DFT results

Si: the Si(001) surface with 1 Cl and 2 F added, and 1 Si removed, structure 230415 | r2SCAN | energy relative to the starting structure -0.66 eV